Simulation summary

Cr2CaSrO5 in Pmmm by DFT (PBE) (remark: not the ground state) → computed band gap 0.00 eV
CaLaAl2O6 in Fm-3m by MACE-MPA-0 (machine-learned potential) → cell volume per atom 10.9 Å3/atom
Al2InAs3 in Imm2, lattice parameters set to InAl2P3 values by DFT (PBEsol) → lowest optical-branch frequency at the BZ center (negative for an imaginary mode) 46.86 cm^-1
Si2CGe in R3m by DFT (PBEsol) → a 3.405 Å, lattice constant c 35.58 Å, ρ_calc 3.926 g/cm3, mean nearest-neighbour (NN) spacing 2.054 Å